According to TASK on r2SCAN+rVV10 geometries, 2H-MoTe2 (P63/mmc) with Sn on 4.17% of the Mo sites (5.4×10²⁰ cm⁻³) (bulk layered crystal, periodic array of neutral dopants, at the undoped r2SCAN+rVV10 lattice, no spin-orbit coupling) (remark: not checked against measurements; the valence band edge is ill-defined) has a doping-induced energy shift of the lowest VBM sublevel, minority spin of -0.136 eV, a spectral weight of the lowest-energy component of the split valence band maximum in the minority-spin channel of 40 %, a shift due to doping of the second-lowest minority-spin level arising from the splitting of the valence band maximum (VBM) of -0.071 eV and a 2nd-lowest E$_{v}$ sublevel spectral weight (minority spin) of 46 %.

At the r²SCAN level, Zn$_{2}$SnO$_{4}$ (P$_{4122}$) doped with 1.5×10^21 cm^-3 Ce on Zn sites (6.25% substitution) (ordered array of neutral impurities, 4 nearest-neighbor O, pure host's r2SCAN lattice, local symmetry 2, spin-orbit coupling neglected) (remark: not checked against measurements) shows a doping-induced energy shift of the lowest VBM sublevel, minority spin of -0.135 eV, a spectral weight of the lowest-energy component of the split valence band maximum in the minority-spin channel of 36 %, a shift due to doping of the second-lowest minority-spin level arising from the splitting of the valence band maximum (VBM) of -0.008 eV and a 2nd-lowest E$_{v}$ sublevel spectral weight (minority spin) of 54 %.